DFT results

WNb3B4 [Cm] by PET-OMat-S (machine-learned potential) => softest optical mode frequency at q = 0 (negative if unstable) 161.0 cm-1
Ba3CaSe4 [Cmmm] by PBEsol => bulk modulus B_0 42 GPa
Al4InSb5 [I-4] by DD-r2SCANH => calculated band gap E_g 1.83 eV
PtSnMo6 [Pm-3] by PBEsol+DMFT => long-time d-shell moment in the paramagnet (maximum over sites) 0.049 μB, largest instantaneous d-electron local moment 1.773 μB, quasiparticle mass enhancement 1.100
Ga5As2Sb3 [I-4m2] by r2SCAN => formation energy from the elements -0.29 eV/atom
ThSe2Cl2 [C2/m] by rVV10 => Hill shear modulus 10.46 GPa, modulus of elasticity (Hill average) 27.27 GPa, VRH Poisson's ratio 0.304
Ga3AlIn2N6 [P1] by MACE-MPA-0 (machine-learned potential) => Θ_D (elastic) 518.8 K
ZrCr2Mn [F-43m], on the lattice of TiCr2Mn by r2SCAN (remark: doubtful) => mean NN distance 2.501 angstrom, average of the 8 shortest interatomic distances from the Zr site 2.501 angstrom
scheelite WCaO4, (001) in-plane biaxial strain of +1.5% by RS-DDH => calculated smallest valence-to-conduction band gap at the same k-point 6.730 eV
Sc3YC2Se2 [P3m1] by PBEsol (remark: without LO-TO splitting) => maximum zone-center phonon frequency (no LO-TO splitting) 554 cm-1
AgRhS2 [R-3m] by SCAN (remark: doubtful: it includes the strain energy of another functional's geometry) => formation energy from the elements -0.49 eV/atom
Mg5PdIn [P4/mmm] by SG4 => V/N 21.0 Å3/atom
Ag5ScSi [P4/mmm], keeping the ScPt5Si lattice by PBEsol => phonon resistivity ρ_ph perpendicular to c at room temperature 10.89 μΩ-cm, c-axis electron-phonon resistivity at room temperature 14.52 μΩ-cm, e-ph coupling constant 0.342, electronic mean free path at room temperature 8.004 nm
Ti2Ru [I4/mmm] by rev-vdW-DF2 (remark: doubtful: it includes the strain energy of another functional's geometry) => energy per atom referenced to the P4/mmm structure -15.75 meV per atom
ScHf2Pt3 [P4/mmm] by PBEsol (remark: without LO-TO splitting) => maximum zone-center phonon frequency (no LO-TO splitting) 221 cm-1
In2CdGeSbAs3 [Cm], uniaxial strain ε = -1.5% along [010] by HLE17 => calculated band gap E_g 0.00 eV
Mg3Zn2Te5 [I-4m2] by LDA => calculated smallest valence-to-conduction band gap at the same k-point 1.673 eV
Na2RbCsSe2 [P4mm] by OFR2 => formation energy from the elements -1.19 eV/atom
SnGeSi [P-3m1] by PBEsol => formation energy from the elements 0.09 eV/atom
SrZnP [C2/m] by LDA (remark: without LO-TO splitting) => maximum zone-center phonon frequency (no LO-TO splitting) 284 cm-1
Li5H4F [C2/m] by PET-MAD-S 1.6 (machine-learned potential) => formation energy from the elements -0.99 eV/atom
CdMg3O4 [Cmmm] by AM05 => formation energy from the elements -2.38 eV/atom
CaSrN4 [C2], uniaxial strain ε = +2% along [010] by r2SCAN => longest Ca–X distance (X = first-shell neighbor) 2.826 angstrom, ⟨ε_⊥⟩ -0.702 %
MgPb4Se5 [R-3m] by PBEsol => softest optical mode frequency at q = 0 (negative if unstable) 33.98 cm-1, κ_l,avg (300 K) 1.018 W/m-K, in-plane (⊥ c) lattice thermal conductivity at room temperature 0.998 W/m-K, lattice thermal conductivity parallel to c (300 K) 1.058 W/m-K, κ_l,avg (300 K, no isotope scattering) 1.020 W/m-K